Computed values

BEEF-vdW on rev-vdW-DF2 geometries predicts that an ordered monolayer of the carboxylic acid C19H38O2 (R-COOH → RCOO* + H*, R = octadecyl, H* on a surface anion) on adsorbate-free rutile-type GeO2(110) (molecules packed at 3.74 per nm², 2 to a cell) (remark: this kind of calculation missed its lab check; sensitive to the slab's thickness; such changes were mostly too negative) has a Φ_coated − Φ_uncoated (step in E_vac at zero band bending) of -2.41 eV.

rev-vdW-DF2 predicts that an ordered monolayer of the phosphonic acid C12H27O3P (R-PO(OH)2 → RPO3H* + ½ H2, R = dodecyl) on bare θ-TaN(0001), ending in Ta (molecules packed at 3.84 per nm², 2 to a cell) (remark: this kind of calculation missed its lab check; such changes were mostly too negative; a head's P has sunk onto the metal, so it's no plain phosphonate; a packing with broken molecules is lower, so the layer may not last; a proton has passed between the heads, so the equation gives their average form) has a ΔWF upon coating of -2.15 eV.